First-principles data

With r²SCAN, we obtain for the (103) surface of TbAl4 in Imma a surface energy of 1.26 J/m2.